Simulation summary

Within PBEsol, TiHfCN (space group #160) (+3.6% uniaxial deformation along [1-100], cell otherwise fixed) is found to have a mean density of states in a window of roughly ±0.2 eV centred on E$_{F}$ of 0.319 states/eV per atom and a ⟨v$_{F}$⟩ of 6.206 10⁵ m/s.